Calculated properties

With ωB97X-D3(BJ), we obtain for the gas-phase ligand exchange Rh(acac)(cod) + AlCl3 → Rh(cod)Cl + Al(acac)Cl2 (acac: acetylacetonate, cod: 1,5-cyclooctadiene) an entropy of reaction at 298 K and 1 bar of 18.2 J/(mol K) and a zero-point energy correction to the reaction enthalpy of 0.6 kJ/mol. Calculations on an uncharged 180° domain wall in an SnS-type monolayer of SnGeS2 (Ge and S above, Sn and S below) (started on a row with a lower metal, two walls per 10 cells) with DFT-PBEsol (remark: not checked against measurements; the wall may be at a saddle, and functionals differ widely) yield a wall line energy γ$_{DW}$ (negative values indicate a preference for stripes) of 44.82 meV/Å, a domain-wall width estimated from the steepest between-row gradient of 5.0 Å and a polar displacement ratio u$_{max}$/u$_0$ (peak between walls over uniform layer) of 1.